Simulation summary

Compound; Symmetry; System; Method; Result
tetragonal Al4SnSiTe2; I-4; -; PBEsol; "polycrystalline longitudinal elastic wave velocity v_l 4.752 km s⁻¹; polycrystalline shear wave velocity 2.620 km s⁻¹; Debye temperature Θ_D from the average sound velocity 286.1 K"
tetragonal Au6Si; P4/mmm; substitutional Cu impurity at the Au site (site 2 of 3), 1/24 substitution; PET-OMAD-S (machine-learned potential); substitution energy 0.0 eV
orthorhombic TiVO4(110) slab; Pmc21; 10.4 Å thick film; HSE06; E_surf 0.5 J/m^2
hexagonal Ir3Co(11-20) slab; P-6m2; 5.4 Å thick film; optB88-vdW; magnetic moment per atom 0.5 Bohr magnetons per atom
monoclinic MgHg3STe3; Cm; -; r²SCAN; "lattice parameter a 7.782 Å; lattice parameter b 4.502 Å; lattice constant c 14.96 Å; mass per unit volume 6.697 g/cc; mean NN distance 2.730 Å; average distance between S and its 4 nearest neighbours 2.629 Å"
tetragonal TiPtPd2; P4/mmm; -; WC; computed band gap 0.0 eV
hexagonal LiO; P-6m2; neutral vacant Li site (site 1 of 2), O-rich case, periodic cell with 48 atoms; r2SCAN+D3(BJ); formation enthalpy 0.8 eV
tetragonal HfZrTi2As2(100) slab; I4mm; 7.5 Å thick film; HSE06; electron work function 3.8 eV